Q: What does PBEsol give for tetragonal intermetallic NbNiAl2 (No. 139)?
A: The density of states within about 0.2 eV of the Fermi level is 0.826 states/eV per atom and the mean Fermi velocity is 2.804 10⁵ m/s.

Q: What does PBEsol give for tetragonal LaPd2As2 (lanthanum palladium arsenide) (No. 139)?
A: The density of states within about 0.2 eV of the Fermi level is 0.318 states/eV per atom.

Q: What does r²SCAN+rVV10 give for VWS3Se (P3m1) (on the lattice of TaWS3Se)?
A: The density of states within about 0.2 eV of the Fermi level is 0.180 states/eV per atom, the spin polarisation near the Fermi level is -28.93 % and the largest spin moment on one atom is 1.076 μB.

Task: estimate the SCAN result for orthorhombic PtNiS2 (platinum nickel sulfide) (No. 47) (under biaxial strain of +3% in the (001) plane) (remark: doubtful).
Answer: density of states within about 0.2 eV of the Fermi level 0.075 states/eV per atom

Task: estimate the LDA result for PbNbO3 (Pm-3m).
Answer: density of states within about 0.2 eV of the Fermi level 0.397 states/eV per atom

Q: What does rev-vdW-DF2 give for AuBNCl (P3m1) (remark: doubtful)?
A: The density of states within about 0.2 eV of the Fermi level is 0.330 states/eV per atom.

Task: estimate the PBEsol result for hexagonal Ge (No. 194).
Answer: density of states within about 0.2 eV of the Fermi level 0.447 states/eV per atom

Task: estimate the r²SCAN+D4 result for hexagonal intermetallic LiCaGa (No. 187).
Answer: density of states within about 0.2 eV of the Fermi level 0.749 states/eV per atom

Q: What does r2SCAN give for orthorhombic intermetallic Ti2TaMo3 (No. 65)?
A: The density of states within about 0.2 eV of the Fermi level is 1.013 states/eV per atom.

Task: estimate the vdW-DF2 result for PdCd3 (Pm-3m) (+1.5% uniaxial strain along [001]).
Answer: density of states within about 0.2 eV of the Fermi level 0.331 states/eV per atom, mean Fermi velocity 11.54 10⁵ m/s, energy relative to the unstrained cell 0.396 meV/atom and uniaxial stress, positive in tension 0.446 GPa

Q: What does revPBE give for Zr2Si (I4/mcm) (+4.5% biaxial strain in the (001) plane, other dimensions held)?
A: The density of states within about 0.2 eV of the Fermi level is 0.492 states/eV per atom.

Q: What does GFN1-xTB (tight binding) give for rhombohedral GeSi7 (No. 146) (under biaxial strain of -4.5% in the (0001) plane)?
A: The density of states within about 0.2 eV of the Fermi level is 0.205 states/eV per atom, the energy relative to the unstrained cell is 39.51 meV/atom and the mean in-plane stress, positive in tension is -7.147 GPa.

Task: estimate the PBEsol result for MnP-type PdGe (Pnma).
Answer: density of states within about 0.2 eV of the Fermi level 0.254 states/eV per atom

Q: What does PBEsol give for monoclinic TaNb4C5 (tantalum niobium carbide) (No. 12) (+3% uniaxial deformation along [010])?
A: The density of states within about 0.2 eV of the Fermi level is 0.351 states/eV per atom, the energy relative to the unstrained cell is 13.83 meV/atom and the uniaxial stress, positive in tension is 13.55 GPa.

Task: estimate the PBEsol result for tetragonal SbAl2PAs2 (No. 119) (pressurized to 2 GPa).
Answer: density of states within about 0.2 eV of the Fermi level 0.360 states/eV per atom

Task: estimate the rSCAN result for cubic intermetallic PdAl (No. 221) (keeping the NiAl lattice).
Answer: density of states within about 0.2 eV of the Fermi level 0.265 states/eV per atom and mean Fermi velocity 11.51 10⁵ m/s

Q: What does PBE+D3(BJ) give for CdSbSnI (Pmmn)?
A: The density of states within about 0.2 eV of the Fermi level is 0.364 states/eV per atom.

Task: estimate the PBEsol result for tetragonal Sr2RuFeO6 (strontium ruthenium iron oxide) (No. 123).
Answer: density of states within about 0.2 eV of the Fermi level 0.436 states/eV per atom, spin polarisation near the Fermi level 23.29 % and largest spin moment on one atom 2.960 μB

Task: estimate the r2SCAN result for NiAs-type MoN (+2.25% biaxial strain in (11-20), no Poisson relaxation).
Answer: density of states within about 0.2 eV of the Fermi level 0.500 states/eV per atom, mean Fermi velocity 6.674 10⁵ m/s, energy relative to the unstrained cell 27.38 meV/atom and mean in-plane stress, positive in tension 18.76 GPa

Q: What does PBEsol give for AsTaSe4 (Cmmm)?
A: The density of states within about 0.2 eV of the Fermi level is 0.264 states/eV per atom.

Q: What does r2SCAN give for B2 MnZn (Pm-3m) (remark: not the ground state)?
A: The density of states within about 0.2 eV of the Fermi level is 0.469 states/eV per atom, the mean Fermi velocity is 6.428 10⁵ m/s, the spin polarisation near the Fermi level is -39.19 % and the largest spin moment on one atom is 3.777 μB.
In experiments on Mn0.50Zn0.50 (alloy, β1, CsCl type, Pm-3m), the ordered moment is 3.4 μB (for Mn, canted, total Mn moment, neutron diffraction).

Q: What does WC give for rhombohedral MgSiAs2 (No. 166) (under biaxial strain of +3% in the (0001) plane)?
A: The density of states within about 0.2 eV of the Fermi level is 0.506 states/eV per atom and the mean Fermi velocity is 5.645 10⁵ m/s.

Q: What does r2SCAN give for Fe3Co5 (Pmm2)?
A: The density of states within about 0.2 eV of the Fermi level is 0.610 states/eV per atom, the spin polarisation near the Fermi level is -56.90 % and the largest spin moment on one atom is 3.011 μB.

Q: What does PBEsol give for tetragonal intermetallic TiMo5 (No. 123) (+2% strain along [100], no Poisson relaxation) (remark: doubtful: the k-mesh, or the interpolation on it, may be too coarse)?
A: The density of states within about 0.2 eV of the Fermi level is 0.557 states/eV per atom.

Task: estimate the PBE result for tetragonal Pd3PtNiSi5 (palladium platinum nickel silicide) (No. 99).
Answer: density of states within about 0.2 eV of the Fermi level 0.375 states/eV per atom

Task: estimate the PBEsol result for SiSn (Cm) (+2% biaxial strain in the (010) plane).
Answer: density of states within about 0.2 eV of the Fermi level 0.086 states/eV per atom, energy relative to the unstrained cell 7.667 meV/atom and mean in-plane stress, positive in tension 2.318 GPa

Q: What does PBEsol give for La2RuCuSb4 (P-4m2) (+1% biaxial strain in the (100) plane)?
A: The density of states within about 0.2 eV of the Fermi level is 0.746 states/eV per atom and the largest spin moment on one atom is 0.000 μB.

Task: estimate the r2SCAN result for PtGa2 (I4/mcm).
Answer: density of states within about 0.2 eV of the Fermi level 0.372 states/eV per atom

Q: What does PBEsol give for orthorhombic Ti3HfCN3 (No. 38)?
A: The density of states within about 0.2 eV of the Fermi level is 0.337 states/eV per atom.

Q: What does PBE give for PdNiGeSi (P21/m)?
A: The density of states within about 0.2 eV of the Fermi level is 0.366 states/eV per atom.

Task: estimate the LDA result for NiCu2Al3 (P4/mmm).
Answer: density of states within about 0.2 eV of the Fermi level 0.208 states/eV per atom

Task: estimate the PBEsol result for trigonal ZrMoN2 (zirconium molybdenum nitride) (No. 164).
Answer: density of states within about 0.2 eV of the Fermi level 0.324 states/eV per atom and mean Fermi velocity 3.641 10⁵ m/s